Calculated properties

## ⅔ H + ⅓ SH on the Si face of 3C-SiC(111) at −2% strain
VASP (PBE) results
remark: counted from the hydrogen-terminated face
surface stress change: -0.453 N/m

## (111)-oriented silicon with a mixed monolayer (⅓ NC, ⅔ Cl) under an applied strain of +2%
PBEsol results
remark: counted from the hydrogen-terminated face
surface stress change: -0.160 N/m